DFT results

Calculations on the sublimation Hf2(dmap)2(OiPr)6(s) → Hf2(dmap)2(OiPr)6(g) (molecular crystal, space group P-1, 2 formula units per primitive cell, hypothetical packing copied from the Zr analogue, an ordered model of a disordered crystal) with r²SCAN+rVV10//rev-vdW-DF2 (remark: the same calculation in rev-vdW-DF2 missed its lab check on differences between like compounds) yield a static-lattice sublimation energy of 171.8 kJ mol⁻¹ and a molar enthalpy of sublimation at T = 298 K, taken as the electronic sublimation energy minus 2RT of 166.8 kJ mol⁻¹.
Calculations on solid Hf(thd)3(NO3) (molecular crystal, space group P-1, 2 formula units per primitive cell, an ordered model of a disordered crystal) with PBE0-D4//rev-vdW-DF2 (remark: the same calculation in rev-vdW-DF2 missed its lab check on differences between like compounds) yield a static-lattice sublimation energy of 141.5 kJ mol⁻¹, a molar enthalpy of sublimation at T = 298 K, taken as the electronic sublimation energy minus 2RT of 136.5 kJ mol⁻¹ and a D4 dispersion contribution to the static sublimation energy of 169.1 kJ mol⁻¹.
Calculations on solid Nb(acac)(OEt)4 (molecular crystal, space group P21/c, 4 formula units per primitive cell, hypothetical packing copied from the Ta analogue) with r²SCAN-D4//rev-vdW-DF2 (remark: the same calculation in rev-vdW-DF2 missed its lab check on differences between like compounds) yield a static-lattice sublimation energy of 119.5 kJ mol⁻¹, a molar enthalpy of sublimation at T = 298 K, taken as the electronic sublimation energy minus 2RT of 114.6 kJ mol⁻¹ and a D4 dispersion contribution to the static sublimation energy of 66.3 kJ mol⁻¹.
With PBE0-D4//rev-vdW-DF2, we obtain for the sublimation Cu2(C12H30N5Si2)2(s) → Cu2(C12H30N5Si2)2(g) (C12H30N5Si2 has SMILES CN(C)C(=N[Si](C)(C)C)N=C([N-][Si](C)(C)C)N(C)C) (molecular crystal, space group C2/c, 2 formula units per primitive cell) (remark: the same calculation in rev-vdW-DF2 missed its lab check on differences between like compounds) a static-lattice sublimation energy of 153.3 kJ mol⁻¹, a molar enthalpy of sublimation at T = 298 K, taken as the electronic sublimation energy minus 2RT of 148.3 kJ mol⁻¹ and a D4 dispersion contribution to the static sublimation energy of 180.0 kJ mol⁻¹.
With rev-vdW-DF2, we obtain for solid W(C10H16Si)(CO)3 (C10H16Si has SMILES Cc1ccc([Si](C)(C)C)cc1) (molecular crystal, space group P21/c, 4 formula units per primitive cell, hypothetical packing copied from the Cr analogue) (remark: this method missed its lab check on differences between like compounds; this functional's sublimation energies depend on the pseudopotentials) a static-lattice sublimation energy of 126.1 kJ mol⁻¹, a molar enthalpy of sublimation at T = 298 K, taken as the electronic sublimation energy minus 2RT of 121.1 kJ mol⁻¹, a static sublimation energy without molecular relaxation of 130.2 kJ mol⁻¹ and a conformational energy change from the in-crystal to the relaxed gas-phase geometry of -4.1 kJ mol⁻¹.
Calculations on solid Yb(C5H5)3 (molecular crystal, space group P212121, 4 formula units per primitive cell) with r²SCAN-D4//rev-vdW-DF2 (remark: the same calculation in rev-vdW-DF2 missed its lab check on differences between like compounds) yield a static-lattice sublimation energy of 108.1 kJ mol⁻¹, a molar enthalpy of sublimation at T = 298 K of 102.4 kJ mol⁻¹ and a D4 dispersion contribution to the static sublimation energy of 62.6 kJ mol⁻¹.
Calculations on the sublimation Zr2(thd)2(OiPr)6(s) → Zr2(thd)2(OiPr)6(g) (molecular crystal, space group P-1, 1 formula unit per primitive cell, an ordered model of a disordered crystal) with r²SCAN-D4//rev-vdW-DF2 (remark: the same calculation in rev-vdW-DF2 missed its lab check on differences between like compounds) yield a static-lattice sublimation energy of 165.7 kJ mol⁻¹, a molar enthalpy of sublimation at T = 298 K of 164.0 kJ mol⁻¹ and a D4 dispersion contribution to the static sublimation energy of 126.3 kJ mol⁻¹.
With r²SCAN+rVV10//rev-vdW-DF2, we obtain for solid Al(hmds)(C7H13N)H2 (C7H13N has SMILES C1CN2CCC1CC2) (molecular crystal, space group P21/c, 4 formula units per primitive cell, hypothetical packing copied from the Ga analogue) (remark: the same calculation in rev-vdW-DF2 missed its lab check on differences between like compounds) a static-lattice sublimation energy of 132.0 kJ mol⁻¹ and a molar enthalpy of sublimation at T = 298 K, taken as the electronic sublimation energy minus 2RT of 127.1 kJ mol⁻¹.